According to a mean-field microkinetic model on rev-vdW-DF2 (worse than guessing on published processes), thermal ALD of Mo on Mo(110) from MoBr4, then H2O (doses: 10 Pa for 2 s then 100 Pa for 10 s, with 5 s purges) (remark: this model missed its lab check; saturation is unsure, as dense layers rebuild the surface; no growth of Mo; that may be false, as this functional puts deposition too far uphill) has a net Mo GPC at 400 °C of 0.046 atoms/nm².